DFT results

At the PBEsol level, Zr2TiNbC2Si2 (space group Pmm2) shows an electronic density of states near the Fermi level (within about 0.2 eV) of 0.513 states/eV per atom.

At the PBE level, MoP (space group P-6m2) (+2% biaxial strain in the (10-10) plane, other dimensions held) shows an electronic density of states near the Fermi level (within about 0.2 eV) of 0.423 states/eV per atom, a mean Fermi speed of 5.795 10⁵ m/s, a strain energy per atom of 18.86 meV per atom and an average in-plane stress (σxx + σyy)/2 (tensile > 0) of 10.18 GPa.

At the PBEsol level, CNNi₈ (space group P4/mmm, tetragonal) (ferromagnetic (100) planes stacked antiferromagnetically) shows an electronic density of states near the Fermi level (within about 0.2 eV) of 1.555 states/eV per atom, a degree of spin polarisation around EF of -48.97 % and a maximum atom-resolved spin moment of 0.685 Bohr magnetons.

At the TPSS level, NbSi₄Ti₃ (space group Pmmm, orthorhombic) shows an electronic density of states near the Fermi level (within about 0.2 eV) of 0.575 states/eV per atom.